Simulation summary

Cl adatom (on S face) on free-standing Janus 2H-MoSSe monolayer was studied in hybrid DFT (HSE06) (remark: not checked against measurements), where its uncharged-defect formation energy (μ from Cl2 gas) equals 0.73 eV. Within hybrid DFT (HSE06), the Zn_Sn–V_S complex in free-standing monolayer 1T-SnS2 (remark: a lower bound, as the guest's own compounds aren't counted; not checked against measurements) is found to have a neutral defect formation energy under Sn-rich conditions, with μ_Zn referenced to hcp Zn of 0.38 eV and a neutral defect formation energy under S-rich conditions, with μ_Zn referenced to hcp Zn of -0.30 eV.